Q: What does HSE06 on r2SCAN geometries give for 4H-SiC (space group P6₃mc) in which Sb replaces 6.25% of the C atoms (3.0×10²¹ cm⁻³) (dopants: neutral and periodic, site: hexagonal, neighbors: 4 Si, lattice: undoped r2SCAN, site symmetry: 3m, SOC: off) (remark: not checked against measurements; another form is close in energy, and other methods may prefer it; the valence band edge is ill-defined)?
A: The mean energy of the majority-spin Sb p level in the valence band (above the valence band edge) is -0.010 eV, the bottom of the majority-spin Sb p level in the valence band (above the valence band edge) is -0.270 eV, the top of the majority-spin Sb p level in the valence band (above the valence band edge) is 0.050 eV, the filling of the majority-spin Sb p level in the valence band is 100 % and the share on Sb of the majority-spin Sb p level in the valence band is 40 %.